According to an optimally tuned hybrid (PBE-based), Al$_{2}$SbAsO$_{6}$ (space group No. 146) has a tuned share of exact exchange at short range of 28.7 % and a spread of the Wannier function that it's tuned on of 0.92 Å².

At the an optimally tuned hybrid (PBE-based) level, RbAg$_{2}$PS$_{4}$ (space group No. 121) shows a tuned share of exact exchange at short range of 30.1 % and a spread of the Wannier function that it's tuned on of 3.12 Å².

At the an optimally tuned hybrid (PBE-based) level, MgSnP2 (space group Pna21) shows a tuned share of exact exchange at short range of 23.1 % and a spread of the Wannier function that it's tuned on of 2.82 Å².

At the an optimally tuned hybrid (PBE-based) level, Tl$_{2}$GeS$_{3}$ (space group No. 2) shows a tuned share of exact exchange at short range of 24.7 % and a spread of the Wannier function that it's tuned on of 2.52 Å².

At the an optimally tuned hybrid (PBE-based) level, alpha-RbAlF$_{4}$ (space group No. 127) shows a tuned share of exact exchange at short range of 47.4 % and a spread of the Wannier function that it's tuned on of 0.57 Å².

At the an optimally tuned hybrid (PBE-based) level, SrTi$_{2}$O$_{5}$ (space group No. 59) shows a tuned share of exact exchange at short range of 25.4 % and a spread of the Wannier function that it's tuned on of 1.07 Å².

At the an optimally tuned hybrid (PBE-based) level, CsSO3F (space group Ima2) shows a tuned share of exact exchange at short range of 46.3 % and a spread of the Wannier function that it's tuned on of 2.81 Å².

According to an optimally tuned hybrid (PBE-based), BiSeI (space group No. 62) has a tuned share of exact exchange at short range of 32.7 % and a spread of the Wannier function that it's tuned on of 3.18 Å².